r2SCAN on r2SCAN+rVV10 geometries run on OH-terminated α-cristobalite SiO2(101) bearing 4.9 single Si–OH groups per square nanometer, C atom (in a molecule with no bond to the surface; bonded to 2 H, N and C; one of 8 alike) of intact adsorbed Hf(NEt2)4, coverage 0.61 × 10¹⁴ cm⁻² (remark: at best metastable, as a reacted form is lower) finished: Bader charge of C (ground state) = 0.44 e, Bader charge of C (with the core hole, counting its charge) = -0.71 e, adsorbate's gain of Bader electrons with the core hole (which overstates the charge transfer) = 0.06, range of the initial-state C 1s shifts over the like atoms (highest less lowest) = 0.75 eV